When the reaction Si2Cl6(g) → Si2Cl5* + Cl* (dissociative adsorption; the two halves go to the two atoms of one dimer) at whichever two nearby dimer atoms give the lowest path (bare Si and bare Si) on bare silicon (001) wafer surface, 2×1 reconstructed (surface cell area 2.36 nm²) is calculated with transition-state theory on rev-vdW-DF2//r2SCAN+rVV10 (remark: r2SCAN+rVV10 missed its lab check on barriers; a lower path may exist), the log10 of the reaction rate per free site in s⁻¹ from the gas at 1 Torr and 400 °C is 1.3, the log10 of the reaction rate per free site in s⁻¹ from the gas at 1 Torr and 600 °C is 1.2, the log10 of the reaction rate per free site in s⁻¹ from the gas at 1 Torr and 800 °C is 1.1, the log10 of the reaction rate per free site in s⁻¹ from the gas at 1 Torr and 1000 °C is 1.1, the log₁₀ of the first-order rate constant for reaction from the adsorbed state, in s⁻¹, at 400 °C is 9.3 and the log₁₀ of the first-order rate constant for reaction from the adsorbed state, in s⁻¹, at 600 °C is 10.0.